Calculated properties

Task: estimate the r2SCAN+rVV10 result for HfO₂ (Pca2₁) doped with Ce at 6.25% of the cation sublattice (ε = -2% (biaxial), (111) film, Hf₃₀Ce₂O₆₄ SQS supercell, uniform P reversal, oxygen moving across the cation planes via a Pbcm structure) (remark: this method missed its lab check; real films switch at far lower fields).
Answer: intrinsic coercive field for forward switching, from the steepest slope of the energy path 18.2 MV/cm and intrinsic coercive field from the maximum slope of the switching path, backward 17.1 MV/cm

Task: estimate the transition-state theory on ωB97M-V//r2SCAN+rVV10 result for the reaction C4H7O2* + H* → nPrCOOH at a full inhibitor layer of butanoic acid (bound by nPrCOOH + NH2* → C4H7O2* + NH3; 4.3 per nm²) on amorphous Si₃N₄, surface groups: 4.3 NH₂/nm² + 4.3 NH/nm² (surface cell area 1.16 nm²) (remark: r2SCAN+rVV10 missed its lab check on layers' densities and losses; a higher saddle may lie on the way; its edge-sharing tetrahedra may be unusually reactive; one patch of a glass that a learned potential made; the loss may only thin the layer; the slab has a lower form; with estimated vibrations).
Answer: log10 of the net rate per site in s⁻¹ at 150 °C, ignoring competing reactions -34.6, log10 of the net rate per site in s⁻¹ at 250 °C, ignoring competing reactions -24.6, log10 of the net rate per site in s⁻¹ at 350 °C, ignoring competing reactions -17.8 and log10 of the net rate per site in s⁻¹ at 450 °C, ignoring competing reactions -13.0

Q: What does collision-limit rate theory on ωB97M-V//ωB97X-D3(BJ) give for the gas-phase ligand exchange ScCp2Cl + AlH3 → ScHCp2 + AlH2Cl (remark: not checked against measurements; no saddle was found, and the real rate may be far lower; the pair may be trapped as a complex)?
A: The log10 P_rxn per collision (upper limit, 100 °C, high-P limit) is -6.5, the log10 P_rxn per collision (upper limit, 200 °C, high-P limit) is -5.0, the log10 P_rxn per collision (upper limit, 300 °C, high-P limit) is -4.0 and the log10 P_rxn per collision (upper limit, 400 °C, high-P limit) is -3.3.

Task: estimate the r²SCAN result for a Zn atom (bonded to 4 O; 3.53 Å from the defect) at an O vacancy (charge +2; the missing O was bonded to 3 In and 1 Zn; nearest metals Zn at 2.1 Å, In at 2.4 Å, In at 2.6 Å, In at 2.7 Å and Zn at 2.8 Å) in amorphous oxide of In and Zn in the atomic ratio 1:1 (remark: not checked against measurements; a learned potential made the glass; without the cell's charged background, about 0.2 eV higher per unit of positive charge; with the core hole its sign may differ).
Answer: Zn 1s binding energy shift without final-state effects, relative to the Zn average in the defect-free film 0.41 eV and Zn 1s BE shift (initial state only, same atom, defective minus pristine) 0.07 eV

Task: estimate the r2SCAN with spin–orbit coupling + Boltzmann transport with a constant mean free path result for monoclinic La₄B₂CI₅ (C2/m) (r2SCAN-optimized geometry with lattice parameters b < c < a) (remark: the same calculation in r2SCAN missed its lab check; without dispersion, so weakly bound layers or chains may lie too far apart; a component's sign depends on the scattering that is assumed; so anisotropic that a polycrystal's value can lie far from the mean; numerically unsure, as it hardly conducts in one direction).
Answer: ordinary Hall effect (OHE) coefficient averaged over orientations at 295 K (weak field, negative for electrons) -286 ×10⁻¹⁰ m³/C

Q: What does PBEsol (partly with r2SCAN force constants) + T-matrix and Boltzmann transport give for the indium monovacancy (V_In) in InN (-3 charge state, 1 × 10²⁰ defects per cm³, excluding phonon scattering by free carriers) (remark: the same calculation in r2SCAN missed its lab check on dopants that give free carriers; the defect's scattering is probably a little low; the host's gap nearly or wholly closes in this functional; a lower structure may have been missed; this charge state may not be the stable one)?
A: The κ_lat perpendicular to c at 300 K is 30.6 W m⁻¹ K⁻¹ and the c-axis lattice thermal conductivity κ_L at 300 K is 33.7 W m⁻¹ K⁻¹.

Task: estimate the CCSD(T)//ωB97X-D3(BJ) result for the metathesis reaction MoF₅ + BH₃ → MoHF₄ + BH₂F in the gas phase (remark: not checked against measurements).
Answer: H(products) − H(reactants) at 298 K -64.9 kJ/mol

Q: What does r2SCAN ΔSCF give for a Si–vacancy defect pair (Si_{Ge}–V_{O}) in rutile GeO₂ (charge +2, atom: O with 1 Si at 1.65 Å and 2 Ge at 1.89 Å, 1.7 Å from the defect) (remark: such values missed their lab check)?
A: The O 1s core-level shift relative to the perfect crystal is 1.41 eV, the initial-state component of the oxygen 1s XPS chemical shift, referenced to the defect-free host is 1.01 eV and the final-state contribution to the O 1s core-level shift relative to the perfect crystal is 0.40 eV.

Task: estimate the transition-state theory on r2SCAN+rVV10 result for bis(2,4-dimethylpentadienyl)ruthenium adsorbed on Si(100)-(2×1):H with one H per dimer atom (surface cell area 1.18 nm², p = 10 Pa) (remark: not checked against measurements; crowded by its periodic images).
Answer: base-10 logarithm of the equilibrium fractional coverage of the intact adsorbate at 250 °C, without reactions -8.8

Task: estimate the DD-RSH-CAM result for a Ti dopant on an In site (Ti_{In}) in bixbyite In₂O₃ (24d site, 6-fold O coordination, mean distance 2.19 Å) (remark: this charge state isn't settled).
Answer: nearest-neighbour distance d_NN of Ti (neighbour: O), charge +1 1.94 Å and off-center displacement of Ti (charge state +1) 0.01 Å

Task: estimate the r²SCAN result for one nitrogen atom captured by a single vacancy in hexagonal Ti (P6₃/mmc) (N coordinated by 6 Ti).
Answer: q_Bader(N) -1.95 e and N Bader volume 11.2 Å3

Q: What does rev-vdW-DF2 give for NEt3 adsorbed on bare RuO2(110) (coverage 0.85 per nm², intact)?
A: The shortest bond from adsorbate N to surface Ru is 2.40 Å.

Q: What does optB88-vdW//rev-vdW-DF2 give for CH3N(C)CH2CH2N(C)CH2 adsorbed on Al/Co-terminated CoAl(110) (remark: the same calculation in rev-vdW-DF2 missed its lab check)?
A: The E_form (ref. CH₄(g), NH₃(g), H₂(g)) is 6.21 eV.

Task: estimate the rev-vdW-DF2 result for the acetylacetonate species IrO(acac) adsorbed on the (211) face of iridium (acac: acetylacetonate).
Answer: minimum Ir(ads)-Ir(surf) bond distance 2.57 Å, shortest C–Ir bond length between adsorbate and surface 2.17 Å, shortest O–Ir bond length between adsorbate and surface 2.00 Å, max. C-C bond length (adsorbate) 1.51 Å, r(Ir–O) within the adsorbate 2.11 Å and largest C-O bond length inside the adsorbate 1.36 Å

Q: What does ωB97M-V//r2SCAN+rVV10 give for H2O adsorbed on hydroxylated monoclinic ZrO2(-111), with 2.3 terminal OH, 2.3 bridging OH and 2.3 H2O per nm² (coverage 0.75 per nm², intact) (remark: not checked against measurements)?
A: The adsorption energy E_ads (negative = exothermic) is -1.02 eV.

Task: estimate the transition-state theory on r2SCAN+rVV10 result for the reaction Ru(PhEt)(Et-chd) → Ru(PhEt)* + Et-chd (Ru(PhEt)(Et-chd) = (1-ethyl-1,4-cyclohexadiene)(ethylbenzene)ruthenium) on amorphous Al₂O₃ surface with an OH density of 7.2 nm⁻² (surface cell area 1.11 nm², p = 10 Pa) (remark: this method missed its lab check on sticking probabilities; a lower path may exist; an upper limit; from a constrained structure, not a true saddle; one patch of a glass that a learned potential made; the slab has a lower form; with estimated vibrations).
Answer: Arrhenius activation energy of the reaction from the adsorbed state at 250 °C 2.52 eV, log10 of the prefactor of the reaction from the adsorbed state in s⁻¹ at 250 °C 12.3, log10(k/s⁻¹) from the adsorbed state at 250 °C -12.1 and log10 of the reaction probability per impingement at T = 250 °C -20.4